{"formula": "N₂H₄* → NH₂NH* + H* step on the (111) facet of Rh precovered with 1.3 hfac per nm²", "case": "1.57 nm² cell, hfac: hexafluoroacetylacetonate", "xc": "RPBE//rev-vdW-DF2", "remark": "any barrier to entering the layer is left out", "apparent activation barrier, referenced to the gas-phase reactant [eV]": 0.05}
{"formula": "the reaction Al(CH3CH(CH2)CH3)3* → Al(CH3CH(CH2)CH3)2* + CH3CH(CH2)CH3* on Al/Ni-terminated NiAl(110) precovered with 6.1 Cl per nm²", "case": "1.64 nm² cell", "xc": "optB88-vdW//rev-vdW-DF2", "remark": "the same calculation in rev-vdW-DF2 missed its lab check on clean surfaces' barriers; the saddle has no imaginary mode on a rigid slab; the layer rearranges into a higher form than its reference, and a lower one may exist; the search may have missed a lower arrangement of the layer; the saddle is mainly another motion than the bond's breaking", "apparent activation barrier, referenced to the gas-phase reactant [eV]": -0.95}
{"formula": "surface step IrCl(CO)₃(ads) → IrCl(CO)₂(ads) + CO(ads) on Al/Ir-terminated IrAl(110) with a preadsorbed CH₃CH(CH₂)CH₃ coverage of 2.0 nm⁻²", "case": "slab cell with a surface area of 1.02 nm²", "xc": "RPBE//rev-vdW-DF2", "remark": "further bonds break past the saddle", "apparent activation barrier, referenced to the gas-phase reactant [eV]": -1.06}
{"formula": "decomposition of SiCl₄* to SiCl₃* + Cl* over silicon-terminated NbSi₂(10-12) with preadsorbed fluorine (16.3 atoms/nm²)", "case": "slab cell with a surface area of 1.53 nm²", "xc": "optB88-vdW//rev-vdW-DF2", "remark": "the same calculation in rev-vdW-DF2 missed its lab check on clean surfaces' barriers; the layer has a lower arrangement that the search missed; the barrier may be too high, as the path starts above the reactants' lowest state; the surface itself rearranges; counts from the reactant's rearranged layer; the top may be too high, as its layer is in a higher form than the reactant's; may include a further rebuilding of the surface", "apparent activation barrier, referenced to the gas-phase reactant [eV]": 2.79, "ETS(covered) − ETS(clean), both relative to the gas phase [eV]": 2.81}
{"formula": "dissociation of adsorbed SiH₄ into adsorbed SiH₃ and H on F-precovered Mo(321) (10.8 F atoms per nm²)", "case": "slab cell with a surface area of 1.11 nm²", "xc": "r²SCAN+rVV10//rev-vdW-DF2", "remark": "the same calculation in rev-vdW-DF2 missed its lab check on clean surfaces' barriers; the saddle has no imaginary mode on a rigid slab; the layer rearranges into a higher form than its reference, and a lower one may exist", "apparent activation barrier, referenced to the gas-phase reactant [eV]": -0.76}
{"formula": "reaction Ru(hfac)2(CO)2* → Ru(hfac)2(CO)* + CO* on Ru(0001) precovered with 3.8 CO per nm²", "case": "1.59 nm² cell, hfac: hexafluoroacetylacetonate", "xc": "r²SCAN+rVV10//rev-vdW-DF2", "remark": "the same calculation in rev-vdW-DF2 missed its lab check on clean surfaces' barriers; any barrier to entering the layer is left out", "apparent activation barrier, referenced to the gas-phase reactant [eV]": -3.72}
{"formula": "Ti(CH₃)Cl₃(ads) → Ti(CH₃)Cl₂(ads) + Cl(ads) on Al-terminated Al₃Ti(110), CH₃-precovered at 7.1 nm⁻²", "case": "slab cell with a surface area of 1.4 nm²", "xc": "r²SCAN+rVV10//rev-vdW-DF2", "remark": "the same calculation in rev-vdW-DF2 missed its lab check on clean surfaces' barriers; the layer has a lower arrangement that the search missed; the surface itself rearranges; the layer rearranges into a higher form than its reference, and a lower one may exist; the search may have missed a lower arrangement of the layer; the layer is metastable; a lower path may have been missed; only an estimate, as no saddle converged", "apparent activation barrier, referenced to the gas-phase reactant [eV]": 1.28}
{"formula": "reaction RhCl(CO)2* → RhCl(CO)* + CO* on Si-terminated MnP-type RhSi(011) (axes b < a < c) precovered with 12.6 H per nm²", "case": "slab cell with a surface area of 1.58 nm²", "xc": "optB88-vdW//rev-vdW-DF2", "remark": "the same calculation in rev-vdW-DF2 missed its lab check on clean surfaces' barriers; the barrier may be too high, as the path starts above the reactants' lowest state; the saddle has no imaginary mode on a rigid slab; the layer rearranges into a higher form than its reference, and a lower one may exist", "apparent activation barrier, referenced to the gas-phase reactant [eV]": -0.91, "ETS(covered) − ETS(clean), both relative to the gas phase [eV]": 2.14}
{"formula": "Si₂H₆* decomposition to 2 SiH₃* on the acetylacetonate-covered Ir(111) surface (3.1 ligands/nm²)", "case": "1.61 nm² cell, acac: acetylacetonate", "xc": "RPBE//rev-vdW-DF2", "remark": "the layer has a lower arrangement that the search missed; the layer rearranges into a higher form than its reference, and a lower one may exist; the search may have missed a lower arrangement of the layer; the path may rise further; any barrier to entering the layer is left out; only an estimate, as no saddle converged", "apparent activation barrier, referenced to the gas-phase reactant [eV]": 1.82}
{"formula": "the reaction SiH2Cl2* → SiHCl2* + H* on Si-terminated IrSi(011) (axes b < a < c) precovered with 10.2 F per nm²", "case": "1.57 nm² cell", "xc": "r²SCAN+rVV10//rev-vdW-DF2", "remark": "the same calculation in rev-vdW-DF2 missed its lab check on clean surfaces' barriers; the layer has a lower arrangement that the search missed; the surface itself rearranges; counts from the reactant's rearranged layer; the search may have missed a lower arrangement of the layer; may include a further rebuilding of the surface", "apparent activation barrier, referenced to the gas-phase reactant [eV]": 0.21}
{"formula": "Cl loss from WCl₅* to give WCl₄* and Cl* on the Si-terminated (112) facet of tetragonal-phase WSi₂ already carrying 7.2 H adatoms per nm²", "case": "slab cell with a surface area of 1.24 nm²", "xc": "r²SCAN+rVV10//rev-vdW-DF2", "remark": "the same calculation in rev-vdW-DF2 missed its lab check on clean surfaces' barriers; the surface itself rearranges; the layer rearranges into a higher form than its reference, and a lower one may exist", "apparent activation barrier, referenced to the gas-phase reactant [eV]": -1.25, "ETS(covered) − ETS(clean), both relative to the gas phase [eV]": 1.87}
{"formula": "Cu(hfac)(cod)* → Cu(cyclo[CCH₂CH₂CHCHCH₂CH₂CH])(hfac)* + H* on θ-CuAl₂(001), Al-terminated, + 1.6 CH₃CH(CH₂)CH₃/nm²", "case": "1.83 nm² cell, cod: 1,5-cyclooctadiene, hfac: hexafluoroacetylacetonate", "xc": "r²SCAN+rVV10//rev-vdW-DF2", "remark": "the same calculation in rev-vdW-DF2 missed its lab check on clean surfaces' barriers; the layer has a lower arrangement that the search missed; the barrier may be too high, as the path starts above the reactants' lowest state; the barrier may be too low, as DFT didn't follow the whole path", "apparent activation barrier, referenced to the gas-phase reactant [eV]": -2.63}